compound	space group	system	functional	remark	formation energy [eV]
CuRu4Ta3	Pmmm	neutral copper vacancy (V_Cu), supercell size: 32 atoms, reference: pure elements	DFT (PBEsol)	-	1.9
Al4GaP2As3	I-4m2	neutral gallium antisite on the aluminum site (Ga_Al) (next to 2 As and 2 P), supercell size: 50 atoms, reference: pure elements	r2SCAN meta-GGA	-	0.4
Cu2AgY5	I4/mcm	neutral copper self-interstitial (Cu_i), supercell size: 32 atoms, reference: pure elements	r2SCAN+D3(BJ)	-	0.4
Bi2CoTi4	C2/c	neutral cobalt vacancy (V_Co), supercell size: 28 atoms, reference: pure elements	DFT-LDA	doubtful: it includes the strain energy of another functional's geometry	3.3
Zn7S6Se	Cm	neutral sulfur vacancy (V_S) (site 5 of 6), supercell size: 28 atoms, reference: pure elements	PET-OMAD-S (machine-learned potential)	-	3.7
Tl3FrI4	Cmmm	neutral thallium vacancy (V_Tl) (site 1 of 2), supercell size: 32 atoms, reference: pure elements	BEEF-vdW	doubtful: it includes the strain energy of another functional's geometry	2.1
Zr2CS MAX phase	-	neutral carbon vacancy (V_C), supercell size: 32 atoms, reference: pure elements	r2SCAN meta-GGA	-	3.5
Al3GaPd4	R3	neutral palladium antisite on the gallium site (Pd_Ga), supercell size: 32 atoms, reference: pure elements	HSE06 hybrid DFT	doubtful: it includes the strain energy of another functional's geometry	1.3